Calculated properties

r2SCAN+U predicts that Cs2KNiF6 [I4/mmm] has a linear strain along a (%) per 1% increase in volume of 0.32 and a percent change in lattice parameter c per 1% change in volume of 0.35.
r2SCAN+U predicts that Bi3FeO7 [P2_1] has a linear strain along a (%) per 1% increase in volume of 0.28, a percent change in lattice parameter b per 1% change in volume of 0.26 and a percent change in lattice parameter c per 1% change in volume of 0.46.
r2SCAN gives YRhGa [Pnma] a linear strain along a (%) per 1% increase in volume of 0.43, a percent change in lattice parameter b per 1% change in volume of 0.31 and a percent change in lattice parameter c per 1% change in volume of 0.26.
r2SCAN+rVV10 predicts that Mg5Te4Se [P3m1] has a linear strain along a (%) per 1% increase in volume of 0.34 and a percent change in lattice parameter c per 1% change in volume of 0.33.